DFT results

Q: What does DFT-PBEsol give for Ni₂Co₂Fe(110) [I4mm] (5.2 Å thick film)?
A: The density of states within about 0.2 eV of the Fermi energy is 1.351 states/eV per atom, the spin polarisation of the electronic states near the Fermi level is -69.56 % and the largest local magnetic moment (spin contribution) is 2.957 μB.

Q: What does WC give for a (110) slab of InSrBa (approximately 14 Å thick)?
A: The density of states within about 0.2 eV of the Fermi energy is 1.229 states/eV per atom.

Task: estimate the DFT-r2SCAN result for Sn₂Ag₂Au₃ [C2/m].
Answer: density of states within about 0.2 eV of the Fermi energy 0.326 states/eV per atom

Task: estimate the WC result for monoclinic TiNi(001) (9.3 Å thick film).
Answer: density of states within about 0.2 eV of the Fermi energy 0.792 states/eV per atom

Task: estimate the BEEF-vdW result for SnCuNi₄ [C2/m].
Answer: density of states within about 0.2 eV of the Fermi energy 0.802 states/eV per atom

Task: estimate the DFT-HSE06 result for a (001) film of ZrGa2Al3 (about 12 Å thick (on the ordered crystal's own axes), with Ge for the outermost Al).
Answer: density of states within about 0.2 eV of the Fermi energy 0.342 states/eV per atom

Q: What does HISS+SOC give for CrTa₃ [P4/mmm]?
A: The density of states within about 0.2 eV of the Fermi energy is 0.818 states/eV per atom and the average vF is 5.272 10⁵ m/s.

Q: What does GAM give for a (110) slab of In₄ScY₃ (approximately 10 Å thick)?
A: The density of states within about 0.2 eV of the Fermi energy is 0.768 states/eV per atom.

Q: What does DFT-r2SCAN give for a (100) film of AuIn8Bi2 (about 8 Å thick (on the ordered crystal's own axes)) (remark: doubtful)?
A: The density of states within about 0.2 eV of the Fermi energy is 0.509 states/eV per atom.

Task: estimate the r²SCAN+D3(BJ)-ATM+SOC result for AlZnY₂(110) [Fm3̄m] (10.0 Å thick film).
Answer: density of states within about 0.2 eV of the Fermi energy 0.846 states/eV per atom

Task: estimate the r²SCAN+SOC result for W₄Ta(100) [I4/m] (7.1 Å thick film).
Answer: density of states within about 0.2 eV of the Fermi energy 0.762 states/eV per atom

Q: What does DFT-r2SCAN give for In₅ZnLa₆(100) [Cmmm] (8.2 Å thick film)?
A: The density of states within about 0.2 eV of the Fermi energy is 1.140 states/eV per atom.

Q: What does DFT (LDA) give for a (101̄1) slab of Zr₂Mg (t ≈ 14 Å, outermost Mg atoms replaced with In)?
A: The density of states within about 0.2 eV of the Fermi energy is 1.076 states/eV per atom.

Task: estimate the rev-vdW-DF2 result for SnPt₇Sb₂ [I4/mmm].
Answer: density of states within about 0.2 eV of the Fermi energy 0.246 states/eV per atom

Q: What does DFT-PBEsol give for the (110) surface of Mg2AuSn [P4/mmm] (11.5 Å film) (remark: doubtful)?
A: The density of states within about 0.2 eV of the Fermi energy is 0.413 states/eV per atom.

Task: estimate the DFT-PBEsol result for CrCu₂Na₂Te₄(010) [C2/m] (5.9 Å thick film).
Answer: density of states within about 0.2 eV of the Fermi energy 0.244 states/eV per atom, spin polarisation of the electronic states near the Fermi level 93.77 % and largest local magnetic moment (spin contribution) 3.352 μB

Task: estimate the DFT-PBEsol result for Al₂ZnAu₂(010) [Pmmn] (8.7 Å thick film).
Answer: density of states within about 0.2 eV of the Fermi energy 0.371 states/eV per atom

Task: estimate the DFT-PBEsol result for Ti₂Ba₃O₆(101) [I4/mmm] (3.9 Å thick film).
Answer: density of states within about 0.2 eV of the Fermi energy 1.006 states/eV per atom

Q: What does r²SCAN-L give for Ru₂YGeSi [I4mm]?
A: The density of states within about 0.2 eV of the Fermi energy is 0.490 states/eV per atom.

Task: estimate the DFT-HSE06 result for Rh₃Ru₄(0001) [P6₃/m] (8.5 Å thick film).
Answer: density of states within about 0.2 eV of the Fermi energy 0.862 states/eV per atom

Q: What does SG4 give for GaZn₅Ca₆(010) [Cmmm] (22.9 Å thick film)?
A: The density of states within about 0.2 eV of the Fermi energy is 0.680 states/eV per atom.

Task: estimate the DFT-PBEsol result for ZnPtSr(100) [P4/nmm] (8.7 Å thick film) (remark: doubtful).
Answer: density of states within about 0.2 eV of the Fermi energy 0.364 states/eV per atom

Q: What does DFT-PBEsol give for the (10-10) surface of MoNiAs [P-62m] (15.5 Å film)?
A: The density of states within about 0.2 eV of the Fermi energy is 0.742 states/eV per atom.

Task: estimate the DFT-PBEsol result for MnNb₂Si₂ [P4/mbm] (remark: not the ground state).
Answer: density of states within about 0.2 eV of the Fermi energy 0.558 states/eV per atom, spin polarisation of the electronic states near the Fermi level -27.74 %, G_VRH 117.2 GPa, polycrystalline Young's modulus (Hill) 291.9 GPa, C11 309.7 GPa and C12 88.45 GPa

Q: What does DFT-HSE06 give for the (001) surface of Y6AuAg5 [P2/m] (15.2 Å film)?
A: The density of states within about 0.2 eV of the Fermi energy is 0.639 states/eV per atom.

Task: estimate the DFT-PBEsol result for CuNiPdLa₂(010) [P2₁/m] (14.5 Å thick film).
Answer: density of states within about 0.2 eV of the Fermi energy 0.747 states/eV per atom

Task: estimate the DFT-PBEsol result for Pb₂CGe [R3m].
Answer: density of states within about 0.2 eV of the Fermi energy 0.259 states/eV per atom and average vF 5.694 10⁵ m/s

Q: What does DFT-HSE06 give for Ru₂BaO₆(100) [Pbam] (12.0 Å thick film)?
A: The density of states within about 0.2 eV of the Fermi energy is 0.371 states/eV per atom.

Q: What does r²SCAN+D3(BJ) give for a sheet of Mo2VSe5Te [Cm] (2 layers)?
A: The density of states within about 0.2 eV of the Fermi energy is 0.123 states/eV per atom, the spin polarisation of the electronic states near the Fermi level is -23.09 % and the largest local magnetic moment (spin contribution) is 0.912 μB.

Task: estimate the DFT-r2SCAN result for a (110) film of MnPt2Al (about 12 Å thick, with In for the outermost Al).
Answer: density of states within about 0.2 eV of the Fermi energy 0.324 states/eV per atom, spin polarisation of the electronic states near the Fermi level -4.48 % and largest local magnetic moment (spin contribution) 4.411 μB

Q: What does DFT-r2SCAN give for Zn₃Au₂(100) [Fdd2] (6.9 Å thick film)?
A: The density of states within about 0.2 eV of the Fermi energy is 0.227 states/eV per atom.

Task: estimate the DFT-PBEsol result for Zn₃Zr₂(100) [Fdd2] (4.6 Å thick film).
Answer: density of states within about 0.2 eV of the Fermi energy 0.913 states/eV per atom